Simulation summary

## Hf2Ni4ZnAl (space group P-3m1, #164)
SG4 results
density of states within about 0.2 eV of the Fermi level: 0.650 states/eV per atom

## Ta4NbC4 (space group I4/m, #87), (001) slab, thickness t = 4.4 Å
HSE06 results
density of states within about 0.2 eV of the Fermi level: 0.371 states/eV per atom

## Zr4PdAu (space group P4/mmm, #123)
r2SCAN+D3(BJ)-ATM results
density of states within about 0.2 eV of the Fermi level: 0.533 states/eV per atom

## BaIrRh2In4 (space group R-3m), (10-10) surface, 3.9 Å film
HSE06 results
remark: doubtful
density of states within about 0.2 eV of the Fermi level: 0.375 states/eV per atom